Calculated properties

| formula | case | functional | remark | BE(N 1s) relative to E_vac of the surface prior to adsorption (single-line experimental calibration) [eV] |
|---|---|---|---|---|
| monoclinic HfO2(-111) fluorinated to 18.3 F atoms/nm² | N atom (bonded to 2 C and Hf; one of 2 alike) of intact adsorbed HfCp(NMe2)3, at a coverage of 0.76/nm² | HSE06 ΔSCF on r2SCAN+rVV10 geometries | its lab check passed, but had no case like this; the surface is metastable, as it has a lower form; a bond of the surface opens | 404.25 |